Computed values

Cu3MoO3 (P-1, #2) | r2SCAN | ΔHf: -1.15 eV per atom
AgTiNbO5 (Cm, #8) | r2SCAN | ΔHf: -2.49 eV per atom
NaTaWN4 (P2_1, #4) | r2SCAN | ΔHf: -0.79 eV per atom
Ta2Mn2Fe2Si5 (Ibam, #72) | r2SCAN | ΔHf: -0.41 eV per atom
Fe6Pd (C2/m, #12) | r2SCAN | ΔHf: -0.04 eV per atom
BaCo2RuO5 (P1, #1) | r²SCAN+U | ΔHf: -1.69 eV per atom
Mg2WSe4 (C2/m, #12) | r²SCAN+rVV10 | ΔHf: -0.81 eV per atom
MnCuSn (F-43m, #216) | r2SCAN | ΔHf: -0.09 eV per atom